Computed values

compound	space group	case	functional	remark	result
CuCoAl<sub>2</sub>	P4/mmm, #123	-	SevenNet-l3i5 (machine-learned potential)	-	minimum optical phonon frequency ω<sub>min</sub> at the Γ point (imaginary modes negative) 57.45 cm^-1
Ag2ZnSiO4	Pc	+1.6% biaxial strain in the (001) plane, other dimensions held	r2SCAN	-	effective mass of electrons 0.33 m0
Ta2Pd2AlIn	P-4m2	-	HISS	-	calculated smallest valence-to-conduction band gap at the same k-point 0.728 eV
Sr<sub>2</sub>MnReO<sub>6</sub>	Fm-3m, #225	-	PBEsol	doubtful	density of electronic states g(E) within roughly 0.2 eV on either side of the Fermi level 0.357 states/eV per atom; spin polarisation near the Fermi level -13.72 %; largest atomic spin magnetic moment 2.858 μ_B
Pd<sub>5</sub>PtC<sub>2</sub>	C2, #5	-	r2SCAN	-	density of electronic states g(E) within roughly 0.2 eV on either side of the Fermi level 0.416 states/eV per atom
Ag<sub>2</sub>S<sub>3</sub>	R-3m, #166	at 7.5 GPa	r2SCAN+D3(BJ)	-	unit cell dimension a 3.579 Å; cell parameter along the c axis 22.16 Å; ρ<sub>calc</sub> 6.319 g cm⁻³; average nearest-neighbor distance 2.506 Å; minimum first-shell coordination distance d<sub>min</sub> of Ag 2.492 Å; longest Ag bond length in the first coordination shell 2.561 Å
CaTiIrAl	F-43m	-	HSE06	-	average volume per atom 16.7 Å³ per atom
Cd<sub>5</sub>MgS<sub>5</sub>Se	Cm, #8	-	r2SCAN	-	average volume per atom 25.5 Å³ per atom
HfTi<sub>2</sub>Se<sub>6</sub>	C2/m, #12	-2.4% biaxial strain in the (001) plane, other dimensions held	HSE06	doubtful	calculated smallest valence-to-conduction band gap at the same k-point 0.507 eV
NaLiTa<sub>2</sub>O<sub>6</sub>	R3, #146	R3 order with 23% unlike pairs	r2SCAN	-	total energy with respect to the R3 configuration with 100% unlike-atom pairs 204.7 meV/atom
Ti<sub>5</sub>W<sub>4</sub>Al	P4/mmm, #123	-	EAM (force field)	-	average volume per atom 16.8 Å³ per atom
W2CrSe4Te2	P3m1	at 2 GPa	r2SCAN+rVV10	-	average volume per atom 21.5 Å³ per atom
Kr	Im-3m, #229	-	r2SCAN+D3(BJ)	-	average volume per atom 47.5 Å³ per atom
CsAgF<sub>4</sub>	P4/mmm, #123	-	r2SCAN	-	index of refraction at 193 nm 1.299; k (193 nm) 0.074
TiMnFePt	Pmmm, #47	+1.2% uniaxial strain along [001]	CHGNet 0.3.0 (machine-learned potential)	-	elastic strain energy 0.652 meV/atom; axial stress under uniaxial loading (tensile positive) 1.209 GPa
Pb<sub>2</sub>Si<sub>5</sub>C<sub>5</sub>Sn<sub>2</sub>	R3m, #160	-	rMS-RPBEl	-	density of electronic states g(E) within roughly 0.4 eV on either side of the Fermi level 0.230 states/eV per atom